Simulation summary

the reaction Al(CH3)3* + CuCl* → Al(CH3)3Cl* + Cu* on Al/Cu-terminated η2-CuAl(001) (axes b < c < a) by optB88-vdW//rev-vdW-DF2 (remark: this method puts whole depositions too far uphill) => reaction energy for separately adsorbed reactants and products 0.35 eV
decomposition of HCOOH* to COOH* + H* over Ir(111) in the presence of coadsorbed cyclopentadienyl (Cp) at 1.9 nm⁻², 1.61 nm² cell by r2SCAN+rVV10//rev-vdW-DF2 (remark: not checked against measurements; the layer has a lower arrangement that the search missed) => reaction energy for separately adsorbed reactants and products -1.03 eV